Calculated properties

Y3Be2P4N11 [P4bm] was studied in PBE0, where its magnetization M equals 0.00 μB per atom.
NaInTe [Cmcm] was studied in r²SCAN, where its magnetization M equals 0.00 μB per atom.
Sr2Ca2Be3(SO4)F12 [P-4m2, #115] was studied in r²SCAN+rVV10, where its magnetization M equals 0.00 μB per atom.
Within G₀W₀@r²SCAN, with the vacuum from r²SCAN, the BaTh2(CN2)2N2(01-15) surface [R-3m, #166] is found to have a G0W0 ionization potential of the most stable surface of 4.26 eV and an EA (G0W0) of 1.17 eV.